{"compound": "tetragonal intermetallic Rh5Al", "space_group": "No. 123", "method": "DFT (r2SCAN)", "phonon resistivity ρ_ph perpendicular to c at T = 300 K [μΩ cm]": 12.24, "phonon resistivity ρ_ph parallel to c at T = 300 K [μΩ cm]": 19.85, "λ_e-ph": 0.428, "electronic mean free path at T = 300 K [nm]": 4.921}
{"compound": "As4Se5", "space_group": "P21/m", "method": "r2SCAN+D3(BJ)", "lowest optical-branch frequency at the BZ center (negative for an imaginary mode) [cm⁻¹]": 23.73}
{"compound": "Hf2SnS3Se3", "space_group": "P3m1", "system": "+1.5% biaxial strain in the (0001) plane", "method": "B3LYP+SOC", "calculated band gap [eV]": 1.23}
{"compound": "Zn3STe2", "space_group": "C222", "method": "DFT (PBEsol)", "volume [Å³ per atom]": 22.4}
{"compound": "tetragonal hafnium scandium titanium phosphide (Hf3ScTi4P4)", "space_group": "No. 107", "method": "GAM", "formation energy [eV per atom]": -0.90}
{"compound": "zinc-blende CdTe", "space_group": "F-43m", "method": "DD-RSH-CAM", "calculated min. direct gap [eV]": 1.563, "lab value": "band gap 1.49 eV (zincblende, 298 K, direct)"}
{"compound": "trigonal lithium mercury bismuth fluoride (LiHgBiF6)", "space_group": "No. 143", "method": "vdW-DF3-opt1", "volume [Å³ per atom]": 12.2}
{"compound": "rhombohedral barium strontium hafnium oxide (BaSrHf2O6)", "space_group": "No. 146", "system": "at 5 GPa", "method": "DFT (r2SCAN)", "volume change [%]": -3.971}
{"compound": "tetragonal intermetallic Pt4Ag3", "space_group": "No. 139", "method": "DFT (PBEsol)", "volume [Å³ per atom]": 15.6}
{"compound": "tetragonal barium palladium tin silicide (BaPdSnSi2)", "space_group": "No. 107", "system": "shear strain of +3% between the [001] and [110] directions", "method": "MACE-MPA-0 (machine-learned potential)", "remark": "without LO-TO splitting", "highest phonon wavenumber at q = 0 (without LO–TO splitting) [cm⁻¹]": 261}
{"compound": "As2SSe2", "space_group": "R-3m", "system": "+1.5% biaxial strain in the (0001) plane", "method": "CHGNet 0.3.0+D3(BJ) (machine-learned potential)", "volume [Å³ per atom]": 21.7}
{"compound": "Ta2Ag", "space_group": "I4/mmm", "method": "DFT (r2SCAN)", "density [g/cm³]": 14.73, "nearest-neighbor distance averaged over all atoms [Å]": 2.793, "lattice constant a [Å]": 2.793, "lattice parameter c [Å]": 13.58, "average Ta-site bond length (12 nearest neighbors) [Å]": 2.932}